- BeCu2BrCl3 (#8), (010) plane strained biaxially by -0.8%: HSE06 maximum distance from Be to its first-shell neighbors 2.202 Å, lattice strain Δd/d0 of the (010) planes 0.777 %
- BaCaBeSb2 (#36), P = 1.5 GPa: r²SCAN maximum distance from Be to its first-shell neighbors 2.676 Å, relative change in volume ΔV/V0 -3.420 %
- BeCdGeS3O (#1), (010) plane strained biaxially by -1%: r²SCAN maximum distance from Be to its first-shell neighbors 1.570 Å, lattice strain Δd/d0 of the (010) planes 0.802 %
- BeZn3S2Se2 (Cmm2), +0.5% biaxial strain in the (001) plane: r²SCAN maximum distance from Be to its first-shell neighbors 2.264 Å, lattice strain Δd/d0 of the (001) planes -0.547 %
- Be2ZnSe3 (Cc), +2.4% biaxial strain in the (001) plane: r²SCAN maximum distance from Be to its first-shell neighbors 2.314 Å, lattice strain Δd/d0 of the (001) planes -1.079 %
- Be2Sn2PAs3 (C2), +3% biaxial strain in the (001) plane: HSE06 maximum distance from Be to its first-shell neighbors 2.332 Å, lattice strain Δd/d0 of the (001) planes -1.813 %
- BeZnSe2 (#33), P = 1.5 GPa: r²SCAN maximum distance from Be to its first-shell neighbors 2.237 Å, relative change in volume ΔV/V0 -1.983 %
- wurtzite-derived beryllium silicon nitride, (001) plane strained biaxially by -1.6%: r²SCAN maximum distance from Be to its first-shell neighbors 1.775 Å, lattice strain Δd/d0 of the (001) planes 0.461 %
- BeZnTe2 (#31), +1.2% axial strain in the [001] direction: r²SCAN maximum distance from Be to its first-shell neighbors 2.498 Å, mean lateral strain ε_lat -0.372 %
- Be2C3 (#58), +3.6% axial strain in the [010] direction: r²SCAN maximum distance from Be to its first-shell neighbors 2.403 Å, mean lateral strain ε_lat -0.702 %